DFT results

- Cs2SrCdBr6 (Fm-3m): GGA-PBEsol atomic volume 37 Å³ per atom
- Pt3Cu (P63/mmc): HSEsol+SOC atomic volume 14 Å³ per atom
- rhombohedral ordered Sc0.5Al0.5N (R3m), at 3 gigapascals: PET-OMAD-S (machine-learned potential) atomic volume 12 Å³ per atom
- GaTaO4 (F-43m): MS-B86bl atomic volume 25 Å³ per atom
- orthorhombic Cd3Se2Te (Imm2): PET-MAD-S 1.6 (machine-learned potential) atomic volume 31 Å³ per atom
- Sr3OTe2 (P-3m1): SevenNet-0 (machine-learned potential) atomic volume 30 Å³ per atom
- tetragonal Zn5Ni4Ag (P4/mmm): MACE-MPA-0 (machine-learned potential) atomic volume 13 Å³ per atom
- monoclinic SnRaCl5F (Cm): r2SCAN+SOC atomic volume 27 Å³ per atom
- orthorhombic Ca2SrO3 (Immm): GGA-PBEsol atomic volume 16 Å³ per atom
- tetragonal Sn4Mn4In3Li (I4mm): HSE atomic volume 23 Å³ per atom
- monoclinic GaInAuCa (C2/m), at 1.5 gigapascals: GGA-PBEsol atomic volume 21 Å³ per atom
- rhombohedral TlCs3F4 (R3m), biaxially strained by -2% in the (0001) plane: HSE atomic volume 27 Å³ per atom
- tetragonal Ni2CoFe (P4/mmm), biaxially strained by -2% in the (001) plane: GGA-PBEsol atomic volume 10 Å³ per atom
- cubic Fe3VSe4 (P-43m): mBEEF (remark: doubtful) atomic volume 23 Å³ per atom
- orthorhombic ordered Ta0.4Nb0.6 (Fmmm): LDA atomic volume 17 Å³ per atom
- tetragonal InRhIrTi (I-4m2), biaxially strained by +1% in the (001) plane: SCAN+rVV10 atomic volume 15 Å³ per atom